Computed values

r2SCAN gives RaAg in No. 63 a formation energy of -0.20 eV per atom.
r2SCAN+rVV10 predicts that Li₄ZnP₂ in No. 186 has a formation energy of -0.70 eV per atom.